First-principles data

We ran DFT-r2SCAN on Cs12F28Ir3V (space group Immm) and found that its calculated density is 5.09 g/cm³, its energy above the convex hull of competing phases is 0 meV atom⁻¹ and its atomisation energy per atom is 4.02 eV atom⁻¹.
We ran DFT-r2SCAN on IrO3 (space group R-3c) and found that its formation energy from the elements is -0.59 eV atom⁻¹.
We ran DFT-r2SCAN on Co4GaMn3 (space group I4/mmm) and found that its G-modulus is 115 GPa and its elastic modulus (E) is 290 GPa.
We ran DFT-r2SCAN on Fe2MnSn3 (space group Cmmm) and found that its crystal elongation from the Wulff construction is 1.04, its flatness of the minimum-surface-energy crystal shape is 1.022, its Wulff-averaged surface energy is 1.05 J/m², its nanoparticle formation energy (size 5 nm) is 0.179 eV atom⁻¹ and its ECS sphericity is 0.94.
When In2O6W (space group P212121) is calculated with DFT-HSE06, the calculated direct band gap is 4.26 eV, the calculated E_gap with SO coupling is 4.23 eV, the calculated density is 7.67 g/cm³ and the energy above the convex hull of competing phases is 41 meV atom⁻¹.
When the (112) face of Pd3W (space group I4/mmm) is calculated with DFT-r2SCAN, the work function is 5.05 eV.
Experiment gives BO4P (I-4) a density of 2.76 g/cm³ (high-cristobalite type, flotation). We ran DFT-HSE06 on cristobalite-type BO4P and found that its calculated direct band gap is 9.63 eV, its calculated density is 2.73 g/cm³ and its energy above the convex hull of competing phases is -195 meV atom⁻¹.
We ran DFT-r2SCAN on the Mg_i defect in Ca2Hf7O16 (space group R-3) and found that its Mg–host binding energy for a single guest atom is -3.13 eV, its insertion voltage V_ins (one Mg atom added) is -1.57 V, its relaxation volume of one Mg interstitial is 6.0 Å³ and its Δμ_tot of the cell upon incorporation of a single Mg atom is 2 Bohr magnetons.
When Au4CuGa (space group Cmmm) is calculated with DFT-r2SCAN, the net spin moment is 0.00 μB/atom.
When the P_S defect in CaGa2S4 (space group P21/c) is calculated with r2SCAN, against HSE06's band edges, the depth of the donor charge transition level from the CBM is 2.41 eV, the defect acceptor level above the valence band edge is 1.65 eV, the ionisation energy of the defect's deepest level with respect to the closer band edge is 1.65 eV, the defect-related photoluminescence (PL) peak energy is 1.41 eV and the defect capture barrier Eb (classical) is 1.05 eV.
We ran r2SCANh on Ba16HfZr12Ti3O48 (space group I4mm) and found that its calculated E_gap with SO coupling is 4.01 eV, its calculated density is 6.34 g/cm³ and its energy above the convex hull of competing phases is 7 meV atom⁻¹.
We ran r2SCAN+rVV10 on BiPd2Pt (space group Pmma) and found that its calculated density is 14.90 g/cm³, its energy above the convex hull of competing phases is 32 meV atom⁻¹, its atomisation energy per atom is 4.57 eV atom⁻¹ and its density of states at the Fermi level is 0.40 per eV per atom.